Computed values

## (023)-oriented ZrLu$_{2}$O$_{5}$ surface (Cmcm, No. 63)
r2SCAN meta-GGA results
specific surface energy: 1.19 J m⁻²